Computed values

Q: What does DFT-r2SCAN give for Cl at the Σ5 (001) twist GB in fcc Rh (segregation site: most compressed Rh, boundary area per solute atom = 0.72 nm²) (remark: this method missed its lab check)?
A: The impurity segregation energy with respect to the substitutional position in bulk Rh (negative = attractive) is -0.14 eV.